Calculated properties

[r²SCAN] Ta2Ru5B2P [P4/mbm]: occupation n_5d per Ta atom = 3.7, normalized first moment of the occupied Ta 5d projected density of states about EF = -3.35 eV, occupation n_4d per Ru atom = 7.2, normalized first moment of the occupied Ru 4d projected density of states about EF = -3.57 eV, occupation n_2p per B atom = 2.5, normalized first moment of the occupied B 2p projected density of states about EF = -5.05 eV